First-principles data

compound, space group, case, theory, remark, result
Al3NiPt2Hf3, P-62m, "(10-10) slab, 6.1-Å-thick slab", DFT-LDA, doubtful: it includes the strain energy of another functional's geometry, surface energy 2.57 J/m^2
Ga7InP8, R3m, -, r2SCAN meta-GGA, -, computed largest eigenvalue gap in the neighborhood of the Fermi level 1.545 eV; computed occupied-unoccupied gap 1.545 eV
NiY2BaO5, Immm, "(100) slab, 5.6-Å-thick slab", HSE06 hybrid DFT, not the ground state, electron affinity 1.68 eV
hexagonal digallium trisulfide, -, "S-site Sb (site 1 of 3), 1 of 18 replaced", GAM, doubtful: it includes the strain energy of another functional's geometry, substitution energy E_sub 2.18 eV
AuNi3Sb8, R-3, "(0001) slab, 10.9-Å-thick slab", r²SCAN+rVV10, -, electronic density of states near the Fermi level (within about 0.2 eV) 0.561 states/eV per atom
Ir4ZrMg3, P4/mmm, "neutral antisite Zr on the Mg sublattice (site 1 of 3), relative to the pure elements, supercell of 32 atoms", HSE06 hybrid DFT, doubtful: it includes the strain energy of another functional's geometry, formation energy E_f -2.16 eV
NiPt2Co, I4/mmm, -, HSE06 hybrid DFT, "doubtful: the cells may be in different spin or electronic states, so their differences needn't come from the stated change", electronic density of states near the Fermi level (within about 0.2 eV) 0.331 states/eV per atom; spin polarisation of the electronic states near the Fermi level -37.75 %; maximum local spin moment 2.422 Bohr magnetons
Mg4Sc5Al, P4/mmm, "(110) surface, 9.9 Å film", HSE06 hybrid DFT, -, work function 3.90 eV